Compound & Space group & System & Theory & Remark & Result \\
\hline
α-Ga2O3 & R-3c, No. 167 & As substituting for Ga, charge +2, no free-carrier scattering, 1e20 defects/cm³, averaged over directions & r2SCAN + T-matrix and Boltzmann transport & this method missed its lab check on dopants that give free carriers; the defect's scattering is probably a little low & lattice thermal conductivity κ_L at 300 K including only the force-constant perturbation of the defect 15.4 W m-1 K-1 \\
cubic MgO & Fm-3m, No. 225 & In substituting for Mg, charge +1, no free-carrier scattering & r2SCAN + T-matrix and Boltzmann transport & this method missed its lab check on dopants that give free carriers; the defect's scattering is probably a little low & lattice heat conductivity for 1 × 10¹⁷ defects per cubic centimetre at 300 K 53.7 W m-1 K-1; phononic thermal conductivity at 300 K with 1 × 10¹⁸ defects per cubic centimeter 53.5 W m-1 K-1; κ_lat(300 K) at a defect concentration of 1×10¹⁹ cm⁻³ 51.2 W m-1 K-1; lattice thermal conductivity at 300 K for a defect concentration of 1 × 10²⁰ cm⁻³ 40.5 W m-1 K-1; phonon thermal conductivity at 300 K and a defect density of 1 × 10²¹ cm⁻³ 19.1 W m-1 K-1 \\